{"compound": "FePtAl2", "space_group": "Fm-3m", "method": "r²SCAN", "V/N [Å^3/atom]": 13.2}